At the DFT (r2SCAN) level, S solute at the Σ9(221)[1-10] STGB in bcc Mo (Γ = 1/0.89 atoms/nm²) (remark: this method missed its lab check) shows a segregation energy from a substitutional site in bulk Mo (negative if bound) (most stable site) of -2.70 eV.